At the LDA level, ordered SrNiSn₀.₅Si₁.₂₅Ge₀.₂₅ (#8) (remark: doubtful: it includes the strain energy of another functional's geometry) shows an E_form of -0.6 eV/atom.
According to MACE-MPA-0 (machine-learned potential), Sc₃InGa₄O₁₂ (#12) has an E_form of -2.6 eV/atom.
According to SCAN+rVV10, IrSn2Pb2 (Pnc2) (remark: doubtful: it includes the strain energy of another functional's geometry) has an E_form of -0.1 eV/atom.
At the r2SCAN+SOC level, ordered HfZrMo₀.₇₅W₀.₂₅Ir (#215) shows an E_form of -0.6 eV/atom.
At the r2SCAN level, NiRu2Si2 (Pmma) shows an E_form of -0.3 eV/atom.
According to HSE06, Ta2NbMo9 (Immm) has an E_form of -0.1 eV/atom.
At the rVV10 level, Zr₃S₃Se₂Te (#156) shows an E_form of -1.4 eV/atom.
At the HSE06 level, Sc₅PS₄ (#71) (remark: doubtful: it includes the strain energy of another functional's geometry) shows an E_form of -2.0 eV/atom.
At the r2SCAN-L level, ordered Ba₀.₅Sr₀.₂₅Ca₀.₂₅Se (#10) (remark: doubtful: it includes the strain energy of another functional's geometry) shows an E_form of -2.2 eV/atom.
At the r2SCAN level, ordered ScMnSi₀.₅Ge₀.₅ (#31) (remark: not the ground state) shows an E_form of -0.7 eV/atom.
At the PBEsol level, Fe4NiPt5Cu2 (I4/mmm) shows an E_form of -0.2 eV/atom.
According to r2SCAN, SrNiGe₃ (#107) has an E_form of -0.5 eV/atom.